Calculations on SrPdMnGe2 (I-4m2) with MS2 yield a density of states within about 0.4 eV of the Fermi energy of 0.450 states/eV per atom, a spin polarization near E_F of 18.46 % and a max. atomic spin moment m_s of 3.683 μB.
With HISS, we obtain for Ir2CoNiAl4 (P4/mmm, tetragonal) a density of states within about 0.4 eV of the Fermi energy of 0.194 states/eV per atom, a spin polarization near E_F of 24.22 % and a max. atomic spin moment m_s of 1.487 μB.
Calculations on Sc2Ti6As3P (Amm2, orthorhombic) with PBEsol yield a density of states within about 0.4 eV of the Fermi energy of 0.777 states/eV per atom and a formation energy referenced to the I4mm phases of ScTi3As2 and ScTi3P2 of 6.558 meV/atom.
With LDA, we obtain for Ga substituting for Hg in HgGeSe (P3m1) (11.1% Ga) a density of states within about 0.4 eV of the Fermi energy of 0.248 states/eV per atom.
With r2SCAN, we obtain for neutral interstitial H (H_i) in LaNiCu11 (P-1, triclinic) (26-atom simulation cell) a density of states within about 0.4 eV of the Fermi energy of 0.351 states/eV per atom.
With r2SCAN, we obtain for PtAg8 (I4/mmm) a density of states within about 0.4 eV of the Fermi energy of 0.248 states/eV per atom.
With HSE06, we obtain for BaMo2O6 (P-31m, trigonal) (remark: doubtful: the average over energy may be far from the value at the Fermi level itself, and can even change the other way) a density of states within about 0.4 eV of the Fermi energy of 0.203 states/eV per atom.
With rev-vdW-DF2, we obtain for a neutral missing Ag atom (VAg) in Ba2AgZn4Ge3 (P-4m2, tetragonal) (40-atom simulation cell) a density of states within about 0.4 eV of the Fermi energy of 0.318 states/eV per atom.
With BEEF-vdW, we obtain for Ti6PtSn (Pm-3, cubic) a density of states within about 0.4 eV of the Fermi energy of 1.233 states/eV per atom.
With HSE06, we obtain for Ba2Rh3IrSn4 (P-4m2) a density of states within about 0.4 eV of the Fermi energy of 0.483 states/eV per atom.
Calculations on a neutral missing Pd atom (VPd) in BaPd4BiP2 (P4/mmm, tetragonal) (32-atom simulation cell) with HSE06 yield a density of states within about 0.4 eV of the Fermi energy of 0.420 states/eV per atom.
With HSE06, we obtain for a Hf-for-U substitution (HfU) (18-fold site) in U2Ni12P7 (P-6, hexagonal) (1 out of 4) a density of states within about 0.4 eV of the Fermi energy of 0.361 states/eV per atom, a spin polarization near E_F of -3.54 %, a total spin moment m_s of the cell of 8.287 μB and a max. atomic spin moment m_s of 2.077 μB.
Calculations on a neutral Mg vacancy in MgCu2SbS4 (I-42m) (32-atom cell) with r2SCAN yield a density of states within about 0.4 eV of the Fermi energy of 0.230 states/eV per atom.
Calculations on an Ag-for-Pt substitution (AgPt) in Pt3In2 (P6_3/mmc, hexagonal) (1 out of 24) with HISS yield a density of states within about 0.4 eV of the Fermi energy of 0.165 states/eV per atom.
Calculations on Hf3Ta2S2Se8 (Cm, monoclinic) with r2SCAN+D3(BJ) yield a density of states within about 0.4 eV of the Fermi energy of 0.287 states/eV per atom.
With HSE06, we obtain for HfZrNbN2 (R3m, rhombohedral) a density of states within about 0.4 eV of the Fermi energy of 0.291 states/eV per atom, a G_VRH of 137.4 GPa, a VRH-averaged elastic modulus E of 347.7 GPa, a C11 of 433.0 GPa, a C12 of 139.6 GPa and a C13 of 159.9 GPa.